Simulation summary

* densified non-crystalline SiO2, one H2 molecule, diffusion bottleneck of a single cell, in an Si10O10 ring, centered 1.84 Å from the closest atom of the guest-free glass, closest contact d(H–O) = 2.16 Å: PBE0-D3(BJ) on r2SCAN+rVV10 geometries (remark: not checked against measurements; the glass is a bond-switching model) Ea for permeation (highest transition state on the easiest route through the glass vs. the free gas) 0.68 eV, bottleneck energy of the easiest diffusion path through the glass, relative to the most stable site 0.79 eV